Simulation summary

Compound	Case	Theory	Remark	Result
α-cristobalite SiO2(101) with 4.9 NH2 per nm²	band of the antisymmetric N-H stretch of weakly hydrogen-bonded NH2 bonded to Si (8 modes per cell), 1.6 nm² cell	GGA-PBEsol	one of several forms of this termination	mean length of the stretching bonds 1.022 Å
clean Si(111)-2×2 with adatoms	band of the Si-P stretch of PH2 bonded to Si (mixed with the motion of the slab's own bonds; one mode per cell) at the reacting site after the step PH3(g) → PH2* + H* (at an adatom and the nearest rest atom (bare Si and bare Si)), supercell cross-section 1.5 nm²	r2SCAN+rVV10	the product may have lower forms	mean length of the stretching bonds 2.269 Å; Cartesian force constant between the bond's two atoms (along the bond) 9.3 eV/Å²; share of the named motion in the band 77 %